Computed values

When In3P2As in P-4m2 is calculated with GFN1-xTB (tight binding), the lowest Γ-point phonon frequency excluding acoustic modes (imaginary reported as negative) is 29.86 cm-1.

We ran DFT (r2SCAN) on Ta2CrCo in Fm-3m (constrained to the Ta2CrRu lattice) and found that its lowest Γ-point phonon frequency excluding acoustic modes (imaginary reported as negative) is 148.3 cm-1.

When Pb3SnSeTe3 in P4/mmm is calculated with DFT (LDA), the lowest Γ-point phonon frequency excluding acoustic modes (imaginary reported as negative) is -40.10 cm-1.

When Ti4AlO2S in P-6m2 is calculated with hybrid DFT (HSE06), the lowest Γ-point phonon frequency excluding acoustic modes (imaginary reported as negative) is 124.6 cm-1.

When CaAuZn2Si in I4mm (-3.6% strain applied along the [100] axis) is calculated with HISS, the lowest Γ-point phonon frequency excluding acoustic modes (imaginary reported as negative) is 96.16 cm-1.

When HfMo3S5Te3 in P3m1 is calculated with rVV10, the lowest Γ-point phonon frequency excluding acoustic modes (imaginary reported as negative) is 14.28 cm-1.

When Hf8Fe3Ni in P422 is calculated with DFT-PBEsol, the lowest Γ-point phonon frequency excluding acoustic modes (imaginary reported as negative) is 67.20 cm-1.

When tetradymite-type Bi2Se2Te is calculated with PET-OMat-S+D3(BJ) (machine-learned potential), the lowest Γ-point phonon frequency excluding acoustic modes (imaginary reported as negative) is 46.41 cm-1.

When Mg2PtCu in Fm-3m is calculated with EAM (force field), the lowest Γ-point phonon frequency excluding acoustic modes (imaginary reported as negative) is 127.9 cm-1.

We ran DFT-PBEsol on SrCoSi in P4/nmm and found that its lowest Γ-point phonon frequency excluding acoustic modes (imaginary reported as negative) is 94.91 cm-1.

We ran hybrid DFT (HSE06) on Y2Ir2In in Immm (+3% equibiaxial strain in (100), other strain components zero) and found that its lowest Γ-point phonon frequency excluding acoustic modes (imaginary reported as negative) is 69.69 cm-1.

When YScC in P2/m (+0.8% strain applied along the [010] axis) is calculated with DFT-PBEsol, the lowest Γ-point phonon frequency excluding acoustic modes (imaginary reported as negative) is 129.0 cm-1.

We ran r2SCAN+D3(BJ) on sulfuric anhydride in P2_1/c (+2.25% equibiaxial strain in (001), other strain components zero) and found that its lowest Γ-point phonon frequency excluding acoustic modes (imaginary reported as negative) is 43.69 cm-1.

When HgTe in P3221 (+1% biaxial strain in the (11-20) plane) is calculated with DFT (r2SCAN), the lowest Γ-point phonon frequency excluding acoustic modes (imaginary reported as negative) is 20.20 cm-1.

We ran DFT (r2SCAN) on Cu3Au-type Ni3Sn (under biaxial strain of -1.5% in the (001) plane) and found that its lowest Γ-point phonon frequency excluding acoustic modes (imaginary reported as negative) is 143.7 cm-1.

We ran DFT-PBEsol on Hg4CdSe2Te3 in Imm2 and found that its lowest Γ-point phonon frequency excluding acoustic modes (imaginary reported as negative) is 16.08 cm-1.

When Ru6ZnSi in P4/mmm is calculated with PET-OMat-S (machine-learned potential), the lowest Γ-point phonon frequency excluding acoustic modes (imaginary reported as negative) is 91.44 cm-1.

We ran SG4 on Zr2InMg in P4/mmm and found that its lowest Γ-point phonon frequency excluding acoustic modes (imaginary reported as negative) is 110.7 cm-1.

We ran PET-OMAD-S (machine-learned potential) on Ca3Cd2 in Immm and found that its lowest Γ-point phonon frequency excluding acoustic modes (imaginary reported as negative) is 47.85 cm-1.

We ran DFT (r2SCAN) on MgAuZn2Se4 in I-42m (+2.4% biaxial strain in the (001) plane) and found that its lowest Γ-point phonon frequency excluding acoustic modes (imaginary reported as negative) is 36.02 cm-1.

When K3SbSe3 in R3m is calculated with DFT (r2SCAN), the lowest Γ-point phonon frequency excluding acoustic modes (imaginary reported as negative) is 61.42 cm-1, the ε∞ (isotropic average) is 4.178, the directionally averaged long-wavelength refractive index is 2.044 and the signed birefringence (nε − nω) is -0.250.

We ran hybrid DFT (HSE06) on EuGe2-type barium disilicide and found that its lowest Γ-point phonon frequency excluding acoustic modes (imaginary reported as negative) is 139.9 cm-1.

We ran DFT-PBEsol on Au2AgCuIn2 in C2 and found that its lowest Γ-point phonon frequency excluding acoustic modes (imaginary reported as negative) is 23.57 cm-1.

When Cu2InGaS4 in I-4 (+1.5% strain applied along the [110] axis) is calculated with DFT (r2SCAN), the lowest Γ-point phonon frequency excluding acoustic modes (imaginary reported as negative) is 74.43 cm-1.